Simulation summary

- LaMgAg in P$\bar{6}$2m, hexagonal, crystal structure from r2SCAN: LAK a-axis ρ₀λ figure of merit in the constant-mean-free-path approximation 22.2 ×10⁻¹⁶ Ω m², ρ₀λ product along c (constant mean free path approximation) 10.9 ×10⁻¹⁶ Ω m², ρ×λ figure of merit (constant mean free path, from the isotropic average of the conductivity tensor) 16.5 ×10⁻¹⁶ Ω m²
- AlB2-type BaGa$_{2}$, crystal structure from r2SCAN: LAK a-axis ρ₀λ figure of merit in the constant-mean-free-path approximation 20.5 ×10⁻¹⁶ Ω m², ρ₀λ product along c (constant mean free path approximation) 64.7 ×10⁻¹⁶ Ω m², ρ×λ figure of merit (constant mean free path, from the isotropic average of the conductivity tensor) 26.5 ×10⁻¹⁶ Ω m²
- InTaSe2 in P-6m2, r2SCAN structure: DFT (PBEsol) (remark: the lattice has imaginary phonons at 295 K in one or more functionals) a-axis ρ₀λ figure of merit in the constant-mean-free-path approximation 20.5 ×10⁻¹⁶ Ω m², ρ₀λ product along c (constant mean free path approximation) 33.0 ×10⁻¹⁶ Ω m², ρ×λ figure of merit (constant mean free path, from the isotropic average of the conductivity tensor) 23.4 ×10⁻¹⁶ Ω m²
- SrHg2 in P6/mmm, r2SCAN structure: r2SCAN meta-GGA (remark: the lattice has imaginary phonons at 295 K in one or more functionals) a-axis ρ₀λ figure of merit in the constant-mean-free-path approximation 16.7 ×10⁻¹⁶ Ω m², ρ₀λ product along c (constant mean free path approximation) 17.0 ×10⁻¹⁶ Ω m², ρ×λ figure of merit (constant mean free path, from the isotropic average of the conductivity tensor) 16.8 ×10⁻¹⁶ Ω m²
- Pt$_{2}$Ga in Pmma, orthorhombic, structure optimized with r2SCAN, axes chosen so that a > c > b: LAK a-axis ρ₀λ figure of merit in the constant-mean-free-path approximation 58.0 ×10⁻¹⁶ Ω m², ρ₀λ product along b (constant mean free path approximation) 40.0 ×10⁻¹⁶ Ω m², ρ₀λ product along c (constant mean free path approximation) 78.0 ×10⁻¹⁶ Ω m², ρ×λ figure of merit (constant mean free path, from the isotropic average of the conductivity tensor) 54.5 ×10⁻¹⁶ Ω m²
- LaIr$_{2}$B$_{2}$C in I4/mmm, tetragonal, crystal structure from r2SCAN: DFT (PBEsol) a-axis ρ₀λ figure of merit in the constant-mean-free-path approximation 11.4 ×10⁻¹⁶ Ω m², ρ₀λ product along c (constant mean free path approximation) 16.3 ×10⁻¹⁶ Ω m², ρ×λ figure of merit (constant mean free path, from the isotropic average of the conductivity tensor) 12.7 ×10⁻¹⁶ Ω m²
- Nb$_{3}$Se$_{4}$ in P6$_{3}$/m, hexagonal, crystal structure from r2SCAN: LAK a-axis ρ₀λ figure of merit in the constant-mean-free-path approximation 343 ×10⁻¹⁶ Ω m², ρ₀λ product along c (constant mean free path approximation) 17.9 ×10⁻¹⁶ Ω m², ρ×λ figure of merit (constant mean free path, from the isotropic average of the conductivity tensor) 48.6 ×10⁻¹⁶ Ω m²
- YCu4Al8 in I4/mmm, r2SCAN structure: DFT (PBEsol) a-axis ρ₀λ figure of merit in the constant-mean-free-path approximation 17.4 ×10⁻¹⁶ Ω m², ρ₀λ product along c (constant mean free path approximation) 16.8 ×10⁻¹⁶ Ω m², ρ×λ figure of merit (constant mean free path, from the isotropic average of the conductivity tensor) 17.2 ×10⁻¹⁶ Ω m²
- ScRhSi in Pnma, orthorhombic, relaxed using the r2SCAN functional, b the shortest axis and c the longest: HSE06 hybrid DFT a-axis ρ₀λ figure of merit in the constant-mean-free-path approximation 50.0 ×10⁻¹⁶ Ω m², ρ₀λ product along b (constant mean free path approximation) 24.3 ×10⁻¹⁶ Ω m², ρ₀λ product along c (constant mean free path approximation) 31.9 ×10⁻¹⁶ Ω m², ρ×λ figure of merit (constant mean free path, from the isotropic average of the conductivity tensor) 32.4 ×10⁻¹⁶ Ω m²
- Zr$_{2}$Ni$_{2}$Sn in P4/mbm, tetragonal, crystal structure from r2SCAN: r²SCAN + spin-orbit coupling a-axis ρ₀λ figure of merit in the constant-mean-free-path approximation 36.6 ×10⁻¹⁶ Ω m², ρ₀λ product along c (constant mean free path approximation) 8.03 ×10⁻¹⁶ Ω m², ρ×λ figure of merit (constant mean free path, from the isotropic average of the conductivity tensor) 16.7 ×10⁻¹⁶ Ω m²
- Ca4Ni4Ge3 in Cmcm, r2SCAN structure, axes a < b < c: HSE06 hybrid DFT a-axis ρ₀λ figure of merit in the constant-mean-free-path approximation 10.8 ×10⁻¹⁶ Ω m², ρ₀λ product along b (constant mean free path approximation) 148 ×10⁻¹⁶ Ω m², ρ₀λ product along c (constant mean free path approximation) 28.3 ×10⁻¹⁶ Ω m², ρ×λ figure of merit (constant mean free path, from the isotropic average of the conductivity tensor) 22.2 ×10⁻¹⁶ Ω m²
- Zr$_{5}$AgSb$_{3}$ in P6$_{3}$/mcm, hexagonal, crystal structure from r2SCAN: HSE06 hybrid DFT a-axis ρ₀λ figure of merit in the constant-mean-free-path approximation 41.6 ×10⁻¹⁶ Ω m², ρ₀λ product along c (constant mean free path approximation) 15.8 ×10⁻¹⁶ Ω m², ρ×λ figure of merit (constant mean free path, from the isotropic average of the conductivity tensor) 26.9 ×10⁻¹⁶ Ω m²